{"compound": "SnS", "space_group": "Cmc2₁, orthorhombic", "method": "r2SCAN+SOC", "undoped Seebeck coefficient (600 K) [μV/K]": -146, "undoped Seebeck coefficient (900 K) [μV/K]": -179}
{"compound": "Cu2ZrSe2S", "space_group": "C2/m", "method": "r2SCAN+SOC", "remark": "The undoped crystal's own electrons and holes change the coefficient by 10 μV/K or more up to 10¹⁸ per cm³ at 600 K and up to 10¹⁹ at 900 K, and the second set's often at heavier doping and lower temperature too. Those values, of which some even have their sign reversed, hang on the gap, and on giving electrons and holes the same relaxation time. r2SCAN usually makes a gap too narrow. HSE06 gives these bands a gap of 1.15 eV", "undoped Seebeck coefficient (best conducting, 300 K) [μV/K]": 231, "undoped Seebeck coefficient (best conducting, 600 K) [μV/K]": -22, "undoped Seebeck coefficient (best conducting, 900 K) [μV/K]": -67, "undoped Seebeck coefficient (second, 300 K) [μV/K]": -257, "undoped Seebeck coefficient (second, 600 K) [μV/K]": -208, "undoped Seebeck coefficient (second, 900 K) [μV/K]": -121}